Cu1 Dy1 Si1 in P6₃/mmc
functional: r2SCAN
imaginary part of the interband dielectric function at 0.5 eV: 6.9
imaginary part of the interband dielectric function at 0.75 eV: 9.5
imaginary part of the interband dielectric function at 1 eV: 68
imaginary part of the interband dielectric function at 1.25 eV: 36
imaginary part of the interband dielectric function at 1.5 eV: 25
imaginary part of the interband dielectric function at 2 eV: 13

Ga1 Hf5 Sb3 in P6₃/mcm
functional: r2SCAN
bulk elastic modulus: 128 GPa

Cu1 Se2 Sn1 Te1 Y1 in Cmcm
functional: r2SCAN+rVV10
electron band mass: 0.44 m0

Al1 Au6 Zn5 in C2/m
functional: r2SCAN
Au 5d PDOS per atom integrated over occupied states: 9.7
Au 5d-band center vs. EF (occupied states): -5.36 eV
Zn 3d PDOS per atom integrated over occupied states: 10
Zn 3d-band center vs. EF (occupied states): -8.01 eV
Al 3p PDOS per atom integrated over occupied states: 2.9
Al 3p-band center vs. EF (occupied states): -4.65 eV